Task: estimate the DD-PBE0 on HSE06 geometries result for the Nb_Zr–V_O center in monoclinic ZrO₂ (charge -2, spin 1/2, on the O site with 4 Zr at a mean 2.21 Å, about C1 symmetry, nucleus: Zr with 6 O at 2.08 to 2.26 Å, 3.2 Å from the atom with the most spin) (remark: hardly checked against measurements for such a metal; the isotropic part is numerically unsure by about 3 MHz; the isotropic part lacks core polarization).
Answer: ⁹¹Zr Fermi contact term A_iso 16.7 MHz

Q: What does r²SCAN+rVV10 on rescaled PBEsol geometries give for the O adatom on the (111) surface of Al (space group Fm3̄m, no. 225) (unreconstructed vicinal (332), close-packed B-type steps (triangular microfacet), terrace width 13.1 Å, one O per 8.5 Å of step length, O at a step site bound to 2 step-edge and 1 step-foot Al) (remark: not checked against measurements)?
A: The energy relative to the most stable terrace site is 0.13 eV.

Q: What does rev-vdW-DF2 give for Hf on N's site in free-standing monolayer h-BN (remark: the conduction band edge is a weakly bound state; its spin or shape changed in this method; such values missed their lab check)?
A: The (1+/2+) double donor level below the conduction band is 6.10 eV.

Q: What does PBEsol give for the band of the symmetric N-H stretch of NH2 bonded to Si (one mode per cell) at the reacting site before the step N-H* + N-HfCl3* → (N)2HfCl2* + HCl (earlier: HfCl4 binds at N-H and loses Cl as HCl) on β-phase Si₃N₄ (0001) surface with areal densities of 6.0 NH₂/nm² and 6.0 NH/nm² (simulation cell of 1.5 nm²) (remark: not checked against measurements)?
A: The IR intensity per cell with the field normal to the surface is 5.5 km/mol.

Q: What does PBEsol give for the band of the O-H stretch of hydrogen-bonded OH bonded to Si (one mode per cell) at the reacting site after the step O-H* + MoCl5 → O-MoCl4* + HCl on (101) surface of α-cristobalite SiO₂ with 4.9 Q³ silanols/nm² (simulation cell of 1.6 nm²) (remark: the product may have lower forms)?
A: The mean internuclear distance r of the bonds taking part in the stretch is 0.985 Å.

Q: What does r2SCAN give for NaCl (space group Fm-3m) (in shear on (111) along [11-2], other stresses relaxed) (remark: past the first instability in r2SCAN)?
A: The strain energy at 49% shear strain is 236.2 meV atom⁻¹.

Q: What does LAK with a full core hole on r²SCAN geometries give for an O atom (neighbours Ga at 1.83 Å (which has 4 O), Ga at 1.84 Å (4 O), Zn at 1.94 Å (4 O); 2.25 Å from the defect) at an O vacancy (charge 0; the missing O was bonded to 2 Ga and 1 Zn; nearest metals Ga at 1.4 Å, Ga at 1.7 Å, Zn at 2.3 Å, Ga at 3.1 Å and Ga at 3.1 Å) in amorphous gallium-zinc oxide (2:1 Ga:Zn) (smeared by 1 eV, energy axis anchored to the peak position measured for ZnO) (remark: not checked against measurements; a learned potential made the glass)?
A: The O K-edge XANES peak height (absolute cross section, peak 1 of 2) is 1.13 Mb and the O K-edge XANES peak height (absolute cross section, 2nd of 2 peaks) is 0.44 Mb.

Task: estimate the B2GP-PLYP-D3(BJ)//ωB97X-D3(BJ) result for dissociative ionization of gaseous Nb(CMe3)F₄ by electron impact, giving neutral NbF₄, the tert-butyl cation and 2 outgoing electrons (remark: not checked against measurements).
Answer: thermodynamic threshold (T = 0 K) 8.82 eV